{"formula": "orthorhombic FeTi3Nb2O12", "sg": "No. 53", "case": "gap: HSE06, wavelength: 248, period: 100, width: 30, height: 150", "xc": "r2SCAN+U with the gap of HSE06, with independent particles", "n (film, λ = 248 nm)": 2.63, "Im(ñ) of the film at 248 nm": 1.38}
{"formula": "rhombohedral CoAuO2", "sg": "No. 166", "case": "gap: HSE06, wavelength: 248, period: 100, width: 30, height: 150", "xc": "PBEsol, with independent particles", "n (film, λ = 248 nm)": 1.50, "Im(ñ) of the film at 248 nm": 1.96}
{"formula": "rhombohedral Ga4HfSe6", "sg": "No. 166", "case": "gap: own, wavelength: 248, period: 100, width: 30, height: 150", "xc": "r2SCAN+D4, with independent particles", "n (film, λ = 248 nm)": 2.93, "Im(ñ) of the film at 248 nm": 2.28}
{"formula": "orthorhombic Cs4MgZn5Te8", "sg": "No. 23", "case": "gap: G0W0, wavelength: 248, period: 100, width: 30, height: 150", "xc": "r2SCAN with the gap of G0W0 from r2SCAN, with independent particles", "n (film, λ = 248 nm)": 3.17, "Im(ñ) of the film at 248 nm": 1.35}
{"formula": "Ni3PdPt2O9", "sg": "P-3", "case": "gap: HSE06, wavelength: 248, period: 100, width: 30, height: 170", "xc": "r2SCAN+U with the gap of HSE06, with independent particles", "n (film, λ = 248 nm)": 2.77, "Im(ñ) of the film at 248 nm": 1.58}
{"formula": "tetragonal Pt2ZrSe4", "sg": "No. 88", "case": "gap: G0W0, wavelength: 248, period: 100, width: 30, height: 150", "xc": "r2SCAN+rVV10 with the gap of G0W0 from r2SCAN, with independent particles", "n (film, λ = 248 nm)": 2.78, "Im(ñ) of the film at 248 nm": 2.52}
{"formula": "cubic Co17Al15", "sg": "No. 225", "case": "gap: HSE06, wavelength: 248, period: 100, width: 30, height: 150", "xc": "r2SCAN, with independent particles", "n (film, λ = 248 nm)": 2.85, "Im(ñ) of the film at 248 nm": 1.56}
{"formula": "monoclinic Zn2HfTiN4", "sg": "No. 9", "case": "gap: HSE06, wavelength: 248, period: 100, width: 30, height: 150", "xc": "PBEsol with the gap of HSE06, with independent particles", "n (film, λ = 248 nm)": 3.10, "Im(ñ) of the film at 248 nm": 1.84}
{"formula": "monoclinic Al3Te5", "sg": "No. 4", "case": "gap: G0W0, wavelength: 248, period: 100, width: 30, height: 150", "xc": "r2SCAN with the gap of G0W0 from r2SCAN, with independent particles", "n (film, λ = 248 nm)": 3.24, "Im(ñ) of the film at 248 nm": 1.73}
{"formula": "cubic Bi3Rh3O11", "sg": "No. 201", "case": "gap: HSE06, wavelength: 248, period: 100, width: 30, height: 150", "xc": "r2SCAN, with independent particles", "n (film, λ = 248 nm)": 2.86, "Im(ñ) of the film at 248 nm": 1.52}
{"formula": "rhombohedral Ni2PdPtO6", "sg": "No. 146", "case": "gap: G0W0, wavelength: 248, period: 100, width: 30, height: 150", "xc": "r2SCAN+U with the gap of VASP's G0W0 from r2SCAN, with independent particles", "n (film, λ = 248 nm)": 2.60, "Im(ñ) of the film at 248 nm": 1.85}
{"formula": "BaZrS3", "sg": "P63/mmc", "case": "gap: HSE06, wavelength: 248, period: 100, width: 30, height: 150", "xc": "r2SCAN+U with the gap of HSE06, with independent particles", "n (film, λ = 248 nm)": 2.26, "Im(ñ) of the film at 248 nm": 1.39}
{"formula": "rhombohedral Li2LuCu2Te4", "sg": "No. 166", "case": "gap: HSE06, wavelength: 248, period: 100, width: 30, height: 200", "xc": "r2SCAN+D4, with independent particles", "n (film, λ = 248 nm)": 2.74, "Im(ñ) of the film at 248 nm": 1.59}
{"formula": "trigonal Zn3HfTi2N6", "sg": "No. 156", "case": "gap: HSE06, wavelength: 248, period: 100, width: 30, height: 150", "xc": "PBEsol with the gap of HSE06, with independent particles", "n (film, λ = 248 nm)": 2.97, "Im(ñ) of the film at 248 nm": 1.83}
{"formula": "tetragonal SrAg2SiSe4", "sg": "No. 121", "case": "gap: HSE06, wavelength: 248, period: 100, width: 30, height: 150", "xc": "r2SCAN with the gap of HSE06, with independent particles", "n (film, λ = 248 nm)": 2.79, "Im(ñ) of the film at 248 nm": 1.42}
{"formula": "monoclinic VMoO5F", "sg": "No. 7", "case": "gap: HSE06, wavelength: 248, period: 100, width: 30, height: 150", "xc": "r2SCAN with the gap of HSE06, with independent particles", "n (film, λ = 248 nm)": 3.01, "Im(ñ) of the film at 248 nm": 1.27}